Computed values

crystal, case, theory, remark, vertical (0 → -1) level relative to the valence band maximum of 4H-SiC [eV], energy gained by relaxing the defect in charge state -1 from the geometry of charge state 0 [eV], vertical (-1 → 0) level relative to the valence band maximum of 4H-SiC [eV], energy gained by relaxing the defect in charge state 0 from the geometry of charge state -1 [eV], mass-weighted distortion ΔQ (0/-1) [amu^½ Å]
Si-site N near the boundary between SiO2 and polar-face 4H-SiC, "SiC side of interface 2 between C-face 4H-SiC(000-1) and SiO2, depth 0.6 Å, site with bonds to 4 C", HSE, one site in one model; includes a wider rearrangement of the stack; this method missed its lab check; includes rebonding, 3.62, 1.06, 0.67, 1.89, 17.6